4H-SiC (#186), Ti–S complex (Ti_Si–S_C), 4H polytype, charge 0, spin 1, on the quasi-cubic site of C and the quasi-cubic site of Si, about C3v symmetry, nucleus: Si with 4 C at 1.83 to 1.94 Å, 2.71 Å from the atom with the most spin, mean of 3 alike
functional: PBEsol on HSE06 geometries
remark: the isotropic part lacks core polarization
A_iso(²⁹Si): -13.8 MHz
anisotropic ²⁹Si hyperfine constant b (A∥ = a + 2b): -0.25 MHz

diamond cubic Si (Fd-3m), Ga on Si's site next to interstitial Cr, charge 0, spin 5/2, about C3v symmetry, nucleus: Si with 4 Si at 2.32 to 2.35 Å, 4.82 Å from the atom with the most spin, mean of 3 alike
functional: HSE06 hybrid DFT
remark: the isotropic part lacks core polarization
A_iso(²⁹Si): -5.32 MHz
anisotropic ²⁹Si hyperfine constant b (A∥ = a + 2b): -0.32 MHz